Calculated properties

[a mean-field microkinetic model on rev-vdW-DF2 (worse than guessing on published processes)] W growth on W(110) by thermal ALD, half-cycle A: WCl6, half-cycle B: Si2H6, doses: 10 Pa for 2 s then 100 Pa for 10 s, with 5 s purges (remark: this model missed its lab check; some by-products' volatility is assumed; no growth of W; that may be false, as this functional puts deposition too far uphill): net growth per cycle (GPC) of W at 100 °C = 0.00 atoms/nm², net growth per cycle (GPC) of W at 200 °C = 0.00 atoms/nm²
[a mean-field microkinetic model on optB88-vdW//rev-vdW-DF2 (worse than guessing on published processes)] thermal ALD of WSi2 on Si-terminated tetragonal WSi2(112) from W((CH3)3CN)2(N(CH3)2)2, then SiCl4, then H2, doses: 10 Pa for 2 s then 100 Pa for 10 s then 100 Pa for 10 s, with 5 s purges (remark: this model missed its lab check; growth from the precursor alone may be false; the model has no sink for the precursor's carbon, so any that stays limits growth; some by-products' volatility is assumed; saturation is unsure, as dense layers rebuild the surface; no growth of WSi2, with solid Si3N4 favoured; that may be false, as this functional puts deposition too far uphill; not yet steady): net growth per cycle (GPC) of W at 300 °C = 0.0069 atoms/nm²